DFT results

With r2SCAN+rVV10, we obtain for bis(ethylbenzene)molybdenum adsorbed on (0001)-oriented 4H-SiC whose topmost Si atoms each carry one OH (slab cell with a surface area of 0.98 nm²) (remark: not checked against measurements; an electron probably moves on adsorption; on the hexagonally stacked one of this polytype's two terraces) a molecular adsorption energy (negative if bound) of -0.91 eV. Calculations on HfCl4 adsorbed on a full inhibitor layer of aniline (bound by aniline + OH* → C6H6N* + H2O; 4.6 per nm²) on monoclinic HfO₂(1̄11) hydroxylated to 2.3 OH/nm² at terminal sites and 2.3 OH/nm² at bridging sites (slab cell with a surface area of 1.31 nm²) with rev-vdW-DF2//r2SCAN+rVV10 (remark: not checked against measurements) yield a molecular adsorption energy (negative if bound) of -0.30 eV. With r2SCAN+rVV10, we obtain for H2O adsorbed on a full inhibitor layer of acetic acid (bound by AcOH → C2H3O2* + H*; 3.2 per nm²) on bare C54 TiSi₂(001) surface (slab cell with a surface area of 1.57 nm²) (remark: this method missed its lab check on layers' densities and losses; includes a rearrangement of the surface; the slab has a lower form) a molecular adsorption energy (negative if bound) of -0.89 eV. With optB88-vdW//r2SCAN+rVV10, we obtain for bis(ethylcyclopentadienyl)ruthenium adsorbed on a full inhibitor layer of acetic acid (bound by AcOH → C2H3O2* + ½ H2; 6.8 per nm²), less one molecule per cell, on bare cobalt(0001) (slab cell with a surface area of 1.47 nm²) (remark: not checked against measurements) a molecular adsorption energy (negative if bound) of -0.82 eV. With rev-vdW-DF2//r2SCAN+rVV10, we obtain for RuO4 adsorbed on a full inhibitor layer of (dimethylamino)dimethyl(octyl)silane (bound by SiMe2(nOct)(NMe2) + H* → SiC10H23* + C2H7N; 2.8 per nm²), less one molecule per cell, on a-SiO₂ slab with 4.1 surface OH per nm² (slab cell with a surface area of 1.45 nm²) (remark: not checked against measurements; a better pose may have been missed; one patch of a glass that a learned potential made; the reference layer relaxed to a lower form; the slab has a lower form) a molecular adsorption energy (negative if bound) of -0.38 eV. Calculations on (1,3-cyclohexadiene)(methylcyclopentadienyl)iridium adsorbed on a full inhibitor layer of aniline (bound by aniline → C6H6N* + ½ H2; 5.4 per nm²), less one molecule per cell, on bare copper(111) (slab cell with a surface area of 1.48 nm²) with r2SCAN+rVV10 (remark: not checked against measurements) yield a molecular adsorption energy (negative if bound) of -0.63 eV. Calculations on MoO2Cl2 adsorbed on bare rhodium(111) (slab cell with a surface area of 0.99 nm²) with rev-vdW-DF2//r2SCAN+rVV10 (remark: this method missed its lab check on desorption; its electronic state is in doubt; r2SCAN+rVV10's magnetism here may be an artefact) yield a molecular adsorption energy (negative if bound) of -1.80 eV. Calculations on tricarbonyl(trimethylenemethane)ruthenium adsorbed on a full inhibitor layer of 3-hexyne (bound by hexyne → C6H10*; 0.6 per nm²) on disordered RuO2 layer on Ru(0001), with 3.8 OH per nm² (a model of ruthenium's native oxide) (1.57 nm² cell) with optB88-vdW//r2SCAN+rVV10 (remark: not checked against measurements; its electronic state is in doubt; one patch of a glass that a learned potential made) yield a molecular adsorption energy (negative if bound) of -1.07 eV. Calculations on MoCl5 adsorbed on a full inhibitor layer of butylsilane (bound by SiH3(nBu) → SiC4H11* + ½ H2; 4.7 per nm²), less one molecule per cell, on bare tungsten(110) (slab cell with a surface area of 1.48 nm²) with optB88-vdW//r2SCAN+rVV10 (remark: not checked against measurements; the adsorbed precursor is ionized, so this holds only at about one per cell; the reference layer relaxed to a lower form) yield a molecular adsorption energy (negative if bound) of -2.02 eV. With optB88-vdW//r2SCAN+rVV10, we obtain for MoO2Cl2 adsorbed on a full inhibitor layer of octylphosphonic acid (bound by OctPO3H2 → PC8H18O3* + ½ H2; 5.0 per nm²) on pristine TiN(100) (slab cell with a surface area of 1.78 nm²) (remark: not checked against measurements) a molecular adsorption energy (negative if bound) of -0.51 eV. With optB88-vdW//r2SCAN+rVV10, we obtain for H2 adsorbed on a full inhibitor layer of benzaldehyde (bound by benzaldehyde → C7H5O* + ½ H2; 2.5 per nm²) on bare ruthenium(0001) (slab cell with a surface area of 1.57 nm²) (remark: r2SCAN+rVV10 missed its lab check on layers' densities and losses; includes a rearrangement of the surface) a molecular adsorption energy (negative if bound) of 0.00 eV. Calculations on (cyclopentadienyl)tris(dimethylamido)hafnium adsorbed on pristine NiAl(110) (slab cell with a surface area of 0.92 nm²) with rev-vdW-DF2//r2SCAN+rVV10 (remark: not checked against measurements; crowded by its periodic images) yield a molecular adsorption energy (negative if bound) of -1.26 eV.